Compound; Symmetry; Case; Method; Result
elemental rhodium (Rh); Fm3̄m, cubic; W impurity on the (111) surface, unreconstructed stepped (332) surface, 12.3 Å wide terraces, close-packed B steps with triangular microfacets, one first-layer Rh at the step bottom replaced by W every 8.0 Å along the step; PBEsol; "vertical distance above the unrelaxed step edge -2.10 Å; in-plane offset Δx from the unrelaxed step edge in the step-down direction 0.79 Å; d_min(W-Rh) 2.57 Å"
iridium (Ir); Fm3̄m, cubic; atomic C adsorbate on the (111)-oriented surface, C adsorbed at the close-packed B step (triangular microfacet) of unreconstructed stepped (332) with 12.5 Å wide terraces, coordinated to 1 edge, 1 terrace and 2 step-base Ir, one adsorbate every 8.1 Å along the step; PBEsol; "vertical distance above the unrelaxed step edge -0.94 Å; in-plane offset Δx from the unrelaxed step edge in the step-down direction 1.64 Å; d_min(C-Ir) 1.97 Å"